Simulation summary

formula & symmetry & method & remark & relative energy E$_{rel}$ (reference: R$\bar{3}$ structure) [meV per atom] \\
\hline
PtAgF$_{6}$ & C2/m & OFR2 & doubtful: it includes the strain energy of another functional's geometry & 23.17 \\
double perovskite Ba$_{2}$LuBiO$_{6}$ & - & SCAN & - & 3.76 \\
rubidium germanium chloride & Amm2 & DFT-LDA & doubtful: it includes the strain energy of another functional's geometry & -64.20 \\
HgMoF6 & P63/mmc & vdW-DF2 & - & 1.36 \\